At the rev-vdW-DF2 level, TiW2S3Se3 (P3m1) shows a crystallographic density Dx of 7.141 g cm⁻³, a mean nearest-neighbour (NN) spacing of 2.465 Å, a lattice constant a of 3.320 Å, a unit-cell parameter c of 18.24 Å and an average of the 6 shortest interatomic distances from the W site of 2.502 Å.
In the lab, MgTiO3 (geikielite, R-3) shows a density of 3.895 g/cm³. According to DFT-PBEsol, MgTiO3 (R-3c) has a crystallographic density Dx of 3.920 g cm⁻³, a mean nearest-neighbour (NN) spacing of 1.956 Å, a lattice constant a of 5.174 Å, a unit-cell parameter c of 13.18 Å and an average of the 3 shortest interatomic distances from the Mg site of 1.982 Å.